Simulation summary

Mg2ZnAl2 [P2/m] by MS0 (remark: doubtful: it relaxed to a cell whose proportions differ from the given one's by over 8%) => DOS near E_F (about ±0.4 eV) 0.369 states/eV per atom